| Crystal | System | Method | Remark | Electronic energy of the first intermediate relative to the separated reactants (adduct) [kJ/mol] | Electronic energy of the second transition state relative to the separated reactants (H transfer) [kJ/mol] | Electronic energy of the second intermediate relative to the separated reactants (adduct) [kJ/mol] | Electronic energy of the third transition state relative to the separated reactants (2 H transfers) [kJ/mol] | Electronic energy of the third intermediate relative to the separated reactants (adduct) [kJ/mol] |
|---|---|---|---|---|---|---|---|---|
| OH⁻-mediated Ge–O cleavage of Ge(OH)2F-OSiH3, a cluster model of oxidized SiGe, in aqueous solution | 3 additional explicit H₂O, etchant at 1 mol L⁻¹, associative reaction path | ωB97M-V/SMD//B3LYP-D4 | this method missed its lab check | -89.4 | -74.5 | -82.8 | -77.4 | -150.6 |